Computed values

formula  symmetry  case  theory  shortest distance from Cu to the nearest Cu [Å]  shortest distance from Cu to the nearest Al [Å]  shortest distance from Al to the nearest Al [Å]
CuAl2  I4/mcm  randomly placed Al vacancies, 6.2 per 100 lattice sites, or 9% of the Al sites  GGA-PBEsol  2.32  2.46  2.65